Simulation summary

Formula; System; Theory; Remark; Result
dried amorphous SiO2, with strained, exposed Si and 1.4 free OH per nm²; "C atom (in C7H5CoO2; bonded to O and Co, and to O of the surface) of reacted CoCp(CO)2 (inserted into a surface Si-O bond), coverage 0.69 per nm²"; r2SCAN ΔSCF on r2SCAN+rVV10 geometries; "its lab check passed, but had no case like this; one small patch, and a learned potential made the glass; the surface is metastable, as it has a lower form; other products may be lower"; C 1s XPS binding energy referred to the vacuum level of the surface before adsorption and calibrated to a single measured peak 293.59 eV
amorphous InGaZnO4 of low density (5.24 g/cm³); O atom (bonded to 1 In, 1 Ga and 1 Zn at 1.80 to 2.10 Å), defect-free, quenched sample 2; HSE06 on r2SCAN geometries; "such values missed their lab check; a learned potential made the glass"; C_Q(¹⁷O) 4.95 MHz